lithium calcium arsenide LiCaAs (P63/mmc, #194) by DFT-PBE => theoretical bandgap 0.97 eV